Computed values

PBEsol run on Zn2SSe (space group P-4m2), under biaxial strain of -1.6% in the (001) plane finished: energy difference ΔE with respect to the unstrained lattice = 3.105 meV/atom, mean in-plane stress (negative in compression) = -1.429 GPa
PET-OMat-S (machine-learned potential) run on CdZn3SO3 (space group Pm), under biaxial strain of -0.75% in the (001) plane finished: energy difference ΔE with respect to the unstrained lattice = 0.747 meV/atom, mean in-plane stress (negative in compression) = -0.941 GPa
MEAM (force field) run on MnFeCo2Ni4 (space group Pmm2), under biaxial strain of +0.5% in the (010) plane finished: energy difference ΔE with respect to the unstrained lattice = 0.374 meV/atom, mean in-plane stress (negative in compression) = 1.048 GPa
PET-OMat-S (machine-learned potential) run on GeSi3C4 (space group P3m1), biaxially strained by -1.5% in the (0001) plane, cell otherwise fixed finished: energy difference ΔE with respect to the unstrained lattice = 8.650 meV/atom, mean in-plane stress (negative in compression) = -8.780 GPa
r2SCAN run on layered perovskite Li2SrTa2O7 (space group I4/mmm), under biaxial strain of +2.4% in the (001) plane finished: energy difference ΔE with respect to the unstrained lattice = 15.21 meV/atom, mean in-plane stress (negative in compression) = 8.426 GPa
SevenNet-l3i5 (machine-learned potential) run on ScYAl2O6 (space group P-3m1), biaxially strained by +1.6% in the (11-20) plane, cell otherwise fixed finished: energy difference ΔE with respect to the unstrained lattice = 7.155 meV/atom, mean in-plane stress (negative in compression) = 6.136 GPa
GFN1-xTB (tight binding) run on Ga2PAs (space group P3m1), +2.4% biaxial strain in the (0001) plane finished: energy difference ΔE with respect to the unstrained lattice = 11.21 meV/atom, mean in-plane stress (negative in compression) = 3.061 GPa
SevenNet-0 (machine-learned potential) run on Cr2TiS4 (space group C2/m), uniaxially strained by -2% along [001] finished: energy difference ΔE with respect to the unstrained lattice = 2.059 meV/atom, tension-positive uniaxial stress = -1.897 GPa
EAM (force field) run on CoPtPdNi (space group Cmmm), +0.5% uniaxial strain along [001] finished: energy difference ΔE with respect to the unstrained lattice = 0.159 meV/atom, tension-positive uniaxial stress = 0.796 GPa
PBE+D3 run on In3GaPSb2As (space group Pmm2), -1% uniaxial strain along [001] finished: energy difference ΔE with respect to the unstrained lattice = 0.439 meV/atom, tension-positive uniaxial stress = -0.465 GPa
PET-OMAD-S (machine-learned potential) run on Ti4C3 (space group R-3m), under biaxial strain of +3% in the (10-10) plane finished: energy difference ΔE with respect to the unstrained lattice = 11.71 meV/atom, mean in-plane stress (negative in compression) = 4.719 GPa
vdW-DF-cx run on cubic perovskite PbGeO3, under uniaxial strain of +2% in the [001] direction, other dimensions fixed finished: energy difference ΔE with respect to the unstrained lattice = 3.674 meV/atom, tension-positive uniaxial stress = 4.843 GPa
PET-OMAD-S (machine-learned potential) run on PtPd2Ni3Si3 (space group Amm2), under biaxial strain of +1.6% in the (010) plane finished: energy difference ΔE with respect to the unstrained lattice = 4.514 meV/atom, mean in-plane stress (negative in compression) = 3.510 GPa
PBE+D3(BJ) run on Pt4SSe4Te3 (space group Pm), sheared by +3.6% between the [010] and [001] axes finished: energy difference ΔE with respect to the unstrained lattice = 3.602 meV/atom, shear stress = 1.538 GPa
PBEsol run on In5Ga3Te8 (space group C2), under biaxial strain of -0.8% in the (100) plane finished: energy difference ΔE with respect to the unstrained lattice = 0.959 meV/atom, mean in-plane stress (negative in compression) = -0.514 GPa
PET-OMat-S (machine-learned potential) run on WMoO6 (space group P4/nmm), under biaxial strain of +3% in the (001) plane finished: energy difference ΔE with respect to the unstrained lattice = 32.72 meV/atom, mean in-plane stress (negative in compression) = 11.93 GPa
CHGNet 0.3.0 (machine-learned potential) run on Mo2SeS3, 2D slab, biaxial strain ε∥ = -0.8% finished: energy difference ΔE with respect to the unstrained lattice = 2.163 meV/atom, average in-plane stress σ2D (+ tensile, − compressive) = -1.466 N/m
PET-OMat-S (machine-learned potential) run on Ni4GeSi3 (space group R3), -2.25% biaxial strain in the (10-10) plane, other dimensions held finished: energy difference ΔE with respect to the unstrained lattice = 14.11 meV/atom, mean in-plane stress (negative in compression) = -9.025 GPa
PBEsol run on GeSi2O6 (space group C2), under biaxial strain of -2.4% in the (001) plane finished: energy difference ΔE with respect to the unstrained lattice = 4.421 meV/atom, mean in-plane stress (negative in compression) = -1.966 GPa
PBE run on SrCaSTe (space group R3m), +2% uniaxial strain along [0001] finished: energy difference ΔE with respect to the unstrained lattice = 1.976 meV/atom, tension-positive uniaxial stress = 1.157 GPa
GFN1-xTB (tight binding) run on GaAl5As6 (space group Pmm2), under biaxial strain of +3% in the (001) plane finished: energy difference ΔE with respect to the unstrained lattice = 8.669 meV/atom, mean in-plane stress (negative in compression) = 2.003 GPa
SevenNet-l3i5 (machine-learned potential) run on CaTaO3 (space group Pm-3m), uniaxially strained by +0.75% along [110] finished: energy difference ΔE with respect to the unstrained lattice = 0.176 meV/atom, tension-positive uniaxial stress = 0.589 GPa
PET-OMat-S (machine-learned potential) run on BaFeCoAs2 (space group I-4m2), under biaxial strain of +2% in the (001) plane finished: energy difference ΔE with respect to the unstrained lattice = 6.126 meV/atom, mean in-plane stress (negative in compression) = 2.354 GPa
rigid-ion Morse (force field) run on Mg2SiO4 (space group P-3m1), uniaxially strained by -1% along [0001] finished: energy difference ΔE with respect to the unstrained lattice = 0.961 meV/atom, tension-positive uniaxial stress = -2.841 GPa
PBE+D3(BJ) run on SnO2 (space group P6_3mc), under biaxial strain of +1.5% in the (0001) plane finished: energy difference ΔE with respect to the unstrained lattice = 5.965 meV/atom, mean in-plane stress (negative in compression) = 4.839 GPa
MACE-MPA-0 (machine-learned potential) run on Y2GeSiO7 (space group Cm), uniaxially strained by +1.5% along [001] finished: energy difference ΔE with respect to the unstrained lattice = 1.032 meV/atom, tension-positive uniaxial stress = 1.594 GPa
MACE-MPA-0 (machine-learned potential) run on CrBiMoSb3 (space group Pm), uniaxially strained by +2.4% along [100] finished: energy difference ΔE with respect to the unstrained lattice = 3.318 meV/atom, tension-positive uniaxial stress = 1.864 GPa
PBE run on hexagonal La2O3, under biaxial strain of -0.5% in the (0001) plane finished: energy difference ΔE with respect to the unstrained lattice = 0.642 meV/atom, mean in-plane stress (negative in compression) = -1.133 GPa
PET-OMat-S (machine-learned potential) run on Mo6PtAl (space group Pm-3), under biaxial strain of -0.8% in the (110) plane finished: energy difference ΔE with respect to the unstrained lattice = 2.255 meV/atom, mean in-plane stress (negative in compression) = -2.949 GPa
PBEsol run on Cu4TiS4 (space group I-42m), under biaxial strain of -3% in the (001) plane finished: energy difference ΔE with respect to the unstrained lattice = 13.35 meV/atom, mean in-plane stress (negative in compression) = -4.255 GPa
CHGNet 0.3.0 (machine-learned potential) run on TaS2, 2D slab, biaxial strain ε∥ = -0.8% finished: energy difference ΔE with respect to the unstrained lattice = 1.261 meV/atom, average in-plane stress σ2D (+ tensile, − compressive) = -0.748 N/m
PBE run on InAlPSb (space group Pmm2), +2% biaxial strain in the (001) plane finished: energy difference ΔE with respect to the unstrained lattice = 5.252 meV/atom, mean in-plane stress (negative in compression) = 1.573 GPa